At the GAM level, ZnWO4 in P2/c (-2% biaxial strain in the (010) plane) shows a me* of 1.24 m_0. At the r2SCAN level, Ga1 Lu1 O3 in R3m, no. 160 (constrained to the GaInO3 lattice) shows a me* of 0.28 m_0.